1. Rb2Zn5As4 [No. 63]: phonons at Γ and the response to a field (r2SCAN+rVV10) static permittivity, as AMSET was given it 20.9, polar phonon's effective energy 23 meV
2. LiLa3Se4 [Pm-3m]: r2SCAN+rVV10 density 5.61 g/cm³, energy above competing phases 12 meV/atom, cohesive energy 5.27 eV/atom, states at Fermi level 0.28 per eV per atom
3. Sc2Ni12P7 [No. 174]: PBEsol shear modulus 75 GPa, Young's modulus 201 GPa
4. WOI2Br [No. 136], temperature: 300: Boltzmann equation in r2SCAN+rVV10 (remark: relaxed again to an a axis 7% shorter than its try's) mean lattice thermal conductivity in r2SCAN at 300 K 6.87 W/(m K), lattice thermal conductivity in its worst direction at 300 K by the Boltzmann equation in r2SCAN 0.49 W/(m K), ratio of the best direction's lattice thermal conductivity to the worst's at 300 K by the Boltzmann equation in r2SCAN 39.99, mean width of the phonons, as a share of their frequency, at 300 K by the Boltzmann equation in r2SCAN 1.27 %, share of the lattice thermal conductivity that is tunnelling between modes at 300 K by the Boltzmann equation in r2SCAN 0.63 %
5. MgAl2O4 [No. 74]: r2SCAN electronic permittivity by r2SCAN 2.97; vs expt.: MgAl2O4 (Fd-3m): electronic permittivity 3 (square of refractive index)
6. AuGaTeS [No. 9]: r2SCAN+rVV10 lattice thermal conductivity along a at 300 K by the Boltzmann equation in r2SCAN 0.93 W/(m K), lattice thermal conductivity along b at 300 K by the Boltzmann equation in r2SCAN 0.45 W/(m K), lattice thermal conductivity along c at 300 K by the Boltzmann equation in r2SCAN 1.10 W/(m K), free path beyond which half of the heat is carried at 300 K by the Boltzmann equation in r2SCAN 5.3 nm, mean lattice thermal conductivity with one isotope of each element at 300 K by the Boltzmann equation in r2SCAN 0.73 W/(m K), share of the heat-carrying phonons' scattering that is by four-phonon collisions at 300 K by the Boltzmann equation in r2SCAN 35.4 %
7. DyTiO3Cl [No. 12]: r2SCAN lattice thermal conductivity along a at 300 K by the Boltzmann equation in r2SCAN 3.73 W/(m K), lattice thermal conductivity along b at 300 K by the Boltzmann equation in r2SCAN 5.65 W/(m K), lattice thermal conductivity along c at 300 K by the Boltzmann equation in r2SCAN 2.34 W/(m K), free path beyond which half of the heat is carried at 300 K by the Boltzmann equation in r2SCAN 20.7 nm, mean lattice thermal conductivity with one isotope of each element at 300 K by the Boltzmann equation in r2SCAN 3.81 W/(m K), share of the heat-carrying phonons' scattering that is by four-phonon collisions at 300 K by the Boltzmann equation in r2SCAN 7.2 %
8. Sb2TeCl [No. 166]: r2SCAN+rVV10 lattice thermal conductivity along a at 300 K by the Boltzmann equation in r2SCAN 2.33 W/(m K), lattice thermal conductivity along b at 300 K by the Boltzmann equation in r2SCAN 2.33 W/(m K), lattice thermal conductivity along c at 300 K by the Boltzmann equation in r2SCAN 0.42 W/(m K), free path beyond which half of the heat is carried at 300 K by the Boltzmann equation in r2SCAN 11.3 nm, mean lattice thermal conductivity with one isotope of each element at 300 K by the Boltzmann equation in r2SCAN 1.70 W/(m K), share of the heat-carrying phonons' scattering that is by four-phonon collisions at 300 K by the Boltzmann equation in r2SCAN 12.7 %
9. Sr2Hf7O16 [No. 148]: HSE06, of the electrons alone, at long wavelengths birefringence 0.024, refractive index 2.000
10. MoTc [Pm-3m]: r2SCAN density 10.73 g/cm³, energy above competing phases 71 meV/atom, cohesive energy 5.88 eV/atom, states at Fermi level 1.12 per eV per atom
11. La3N2Se [No. 164]: r2SCAN bulk modulus 105 GPa
12. Y4Bi3Te [I4/mmm]: r2SCAN root-mean-square Fermi velocity 7.09 10⁵ m/s, plasma frequency along a 3.34 eV, plasma frequency along b 3.34 eV, plasma frequency along c 3.27 eV
13. SrGeO3 [No. 2]: Boltzmann equation in r2SCAN share of the lattice thermal conductivity that is tunnelling between modes at 300 K by the Boltzmann equation in r2SCAN 16.10 %, ratio of the lattice thermal conductivity in r2SCAN at 300 K in the best direction to that in the worst 1.49, lattice thermal conductivity in r2SCAN at 300 K in the worst direction 1.72 W/(m K), mean width of the phonons, as a share of their frequency, in r2SCAN at 300 K 2.5 %, mean lattice thermal conductivity at 300 K by the Boltzmann equation in r2SCAN 2.15 W/(m K)
14. Ti3W2 [No. 136]: r2SCAN+rVV10, from the optical spectrum plasma energy of the free electrons 1.79 eV
15. TlScS2 [No. 194]: r2SCAN density 5.61 g/cm³, energy above competing phases -20 meV/atom, cohesive energy 4.60 eV/atom
16. GeSe2 [No. 164]: Meep, on r2SCAN wire-grid extinction ratio at 365 nm 26.2 dB, wire-grid transmittance at 365 nm 67 %